{"compound": "antiparallel bilayer of MoSi2N4 in AbBcBbA CbBaBbC stacking", "system": "bottom-up stacking notation, uppercase anions", "method": "r2SCAN+rVV10", "remark": "not checked against measurements", "energy relative to AbBcBbA BaAcAaB stacking [meV per unit cell]": 39.42}
{"compound": "antiparallel bilayer of WSi2N4 on MoSi2N4 in AbBcBbA AcCbCcA stacking", "system": "stacking notation starts at the bottom, capitals mark anions, common in-plane lattice imposed on the layers", "method": "rev-vdW-DF2", "remark": "not checked against measurements; sensitive to the choice of valence shells", "energy relative to AbBcBbA BaAcAaB stacking [meV per unit cell]": 73.72, "van der Waals gap (distance between facing atomic planes) [angstrom]": 3.461}